Computed values

Rh7Y3P4 (space group C2/m) by r²SCAN => NN Rh–P separation 2.36 angstrom, NN Y–P separation 2.85 angstrom, NN Y–Rh separation 2.87 angstrom
Ra2LuPuO6 (space group Fm-3m) by r²SCAN => NN Pu–O separation 2.14 angstrom, NN Lu–O separation 2.21 angstrom, NN Ra–O separation 3.08 angstrom
Y4CPSe2 (space group P2/m) by r²SCAN => NN Y–C separation 2.56 angstrom, NN Y–P separation 2.74 angstrom, NN Y–Se separation 2.87 angstrom
ordered Ta0.5Nb0.5Se2 (space group C2/m) by r²SCAN+rVV10 => NN Ta–Se separation 2.59 angstrom, NN Nb–Se separation 2.60 angstrom
InAu2Mg3 (space group P4/mmm) by r²SCAN => NN Mg–Au separation 2.81 angstrom, NN Mg–In separation 3.17 angstrom
C13H16Cl2N4O4S (space group P-1) by r²SCAN+rVV10 => NN C–Cl separation 1.73 angstrom
TaCr2BiO8 (space group Cmmm) by r²SCAN+U => NN Cr–O separation 1.98 angstrom, NN Ta–O separation 1.98 angstrom, NN Bi–O separation 2.06 angstrom
Rh16Zr6Si7 (space group Fm-3m) by r²SCAN => NN Rh–Si separation 2.44 angstrom, NN Zr–Rh separation 2.79 angstrom
NpY2Rb2S6 (space group C2/m) by r²SCAN+rVV10 => NN Np–S separation 2.70 angstrom, NN Y–S separation 2.75 angstrom, NN Rb–S separation 3.34 angstrom
C13H10ClNO2 (space group P1) by r²SCAN+rVV10 => NN C–H separation 1.08 angstrom, NN C–O separation 1.22 angstrom, shortest C–C distance 1.35 angstrom, NN C–N separation 1.38 angstrom, NN C–Cl separation 1.74 angstrom
W2ScTlO8 (space group C2/c) by r²SCAN => NN W–O separation 1.80 angstrom, NN Sc–O separation 2.12 angstrom, NN Tl–O separation 2.73 angstrom
NiFrCl3 (space group P6_3/mmc) by r²SCAN+U+rVV10 => NN Ni–Cl separation 2.42 angstrom, NN Fr–Cl separation 3.62 angstrom
VPaPbO5 (space group C2/c) by r²SCAN => NN V–O separation 1.88 angstrom, NN Pa–O separation 2.15 angstrom, NN Pb–O separation 2.41 angstrom
PuMgCsSe3 (space group Cmcm) by r²SCAN+rVV10 => NN Mg–Se separation 2.53 angstrom, NN Pu–Se separation 2.94 angstrom, NN Cs–Se separation 3.64 angstrom
PuSrNa2Br8 (space group P2/m) by r²SCAN+U => NN Pu–Br separation 2.76 angstrom, NN Na–Br separation 2.85 angstrom, NN Sr–Br separation 2.93 angstrom
CoGaO3 (space group R-3) by r²SCAN+U => NN Ga–O separation 1.90 angstrom, NN Co–O separation 1.91 angstrom
SrAl2Si2 (space group Pnma) by r²SCAN => NN Al–Si separation 2.48 angstrom, NN Sr–Si separation 3.19 angstrom
RhY3O (space group Cmcm) by r²SCAN => NN Y–O separation 2.42 angstrom, NN Y–Rh separation 2.84 angstrom
Al2Hf6N (space group Fm-3m) by r²SCAN => NN Hf–N separation 2.23 angstrom, NN Hf–Al separation 3.09 angstrom
AuCu4Gd (space group F-43m) by r²SCAN => shortest Cu–Cu distance 2.49 angstrom, NN Cu–Au separation 2.94 angstrom, NN Gd–Cu separation 2.94 angstrom
Al4AuPt (space group P4/mmm) by r²SCAN => NN Pt–Al separation 2.55 angstrom, NN Au–Al separation 2.61 angstrom
Pd5GaSb (space group P4/mmm) by r²SCAN => NN Pd–Sb separation 2.66 angstrom, NN Pd–Ga separation 2.73 angstrom, shortest Pd–Pd distance 2.73 angstrom
Fr2AgBiCl6 (space group Fm-3m) by r²SCAN+rVV10 => NN Ag–Cl separation 2.68 angstrom, NN Bi–Cl separation 2.70 angstrom, NN Fr–Cl separation 3.81 angstrom
InRuLa2C (space group P4/mmm) by r²SCAN => NN Ru–C separation 1.97 angstrom, NN La–C separation 2.72 angstrom, NN La–In separation 3.35 angstrom
Mn3Cr4CmO12 (space group Im-3) by r²SCAN+U => NN Mn–O separation 1.93 angstrom, NN Cr–O separation 1.98 angstrom, minimum Cm–O interatomic distance 2.62 angstrom
MoH2Br8 (space group C2/m) by r²SCAN+rVV10 => NN H–Br separation 1.45 angstrom, NN Mo–Br separation 2.45 angstrom
CuSrRaO3 (space group C2/m) by r²SCAN+U => NN Cu–O separation 1.95 angstrom, NN Sr–O separation 2.52 angstrom, NN Ra–O separation 2.69 angstrom
Pd6Ca2SiP (space group Pmmn) by r²SCAN => NN Pd–P separation 2.31 angstrom, NN Pd–Si separation 2.38 angstrom, NN Ca–Pd separation 3.01 angstrom
C12H14CoN4O6 (space group P-1) by r²SCAN+rVV10 => NN O–H separation 0.98 angstrom, NN C–H separation 1.08 angstrom, NN C–O separation 1.24 angstrom, NN C–N separation 1.33 angstrom, NN Co–N separation 2.07 angstrom
Pd6Ce6P17 (space group I-43m) by r²SCAN => shortest P–P distance 2.20 angstrom, NN Pd–P separation 2.35 angstrom, NN Ce–P separation 2.96 angstrom
C11H10N2O3 (space group P2_1/m) by r²SCAN+rVV10 => NN C–H separation 1.08 angstrom, NN C–O separation 1.21 angstrom, NN C–N separation 1.34 angstrom
Tl2Rb3S4 (space group C2/c) by r²SCAN+rVV10 => NN Tl–S separation 2.60 angstrom, NN Rb–S separation 3.32 angstrom